Calculated properties

Formula & Space group & Theory & Result \\
\hline
MnInIBr2 & P2_1/m, No. 11 & r2SCAN+U+rVV10 & me*[010] 0.57 m0; effective mass of electrons along the crystallographic a axis 1.2 m0; out-of-plane (⊥ ab) electron effective mass m* 7.9 m0 \\
KGd2AgS4 & Cmcm & DFT-r2SCAN & effective mass of electrons along the crystallographic a axis 0.45 m0; me*[010] 1.3 m0; conduction-band effective mass along c 23 m0 \\
MgVSi2O6 & C2/c, No. 15 & r2SCAN+U & electron effective mass at 2° from the normal to the ab plane 0.45 m0; me*[010] 0.47 m0; electron effective mass at 2° from the a axis 0.48 m0 \\
C24H38N6O4P2PdS4 & P-1 & r2SCAN+rVV10 & effective mass of electrons along the crystallographic a axis 2.9 m0; electron effective mass along an axis tilted 19 degrees from [011] 41 m0 \\
RbNbSBr4 & C2, No. 5 & r2SCAN+rVV10 & electron mass 6° off the c-axis 0.74 m0; electron effective mass m* along a direction tilted 6° from the reciprocal axis a* 3.8 m0; me*[010] 7.0 m0 \\
RbAlMo2O8 & P-3m1, No. 164 & DFT-r2SCAN & mn* parallel to the (001) plane 5.6 m0; conduction-band effective mass along c 6.7 m0 \\
Cs2EuF6 & P-3m1 & DFT-r2SCAN & mn* parallel to the (001) plane 32 m0 \\
YHBrCl & R3m, No. 160 & r2SCAN+rVV10 & mn* parallel to the (001) plane 2.0 m0; conduction-band effective mass along c 1.6 m0 \\
GdCrI6 & C2, No. 5 & r2SCAN+U+rVV10 & electron effective mass along an axis tilted 8 degrees from [101] 1.0 m0; me*[010] 3.1 m0; electron effective mass along an axis tilted 7 degrees from [10−1] 12 m0 \\
MnSiO3 & I4_1/a, No. 88 & r2SCAN+U & mn* parallel to the (001) plane 0.41 m0; conduction-band effective mass along c 0.43 m0 \\
MgGeF4 & C2, No. 5 & r2SCAN+rVV10 & me*[010] 0.95 m0; electron mass 4° off the c-axis 2.1 m0; electron effective mass m* along a direction tilted 4° from the reciprocal axis a* 18 m0 \\
K2CdSn & Cmcm, No. 63 & DFT-r2SCAN & conduction-band effective mass along c 0.27 m0; effective mass of electrons along the crystallographic a axis 0.71 m0; me*[010] 2.0 m0 \\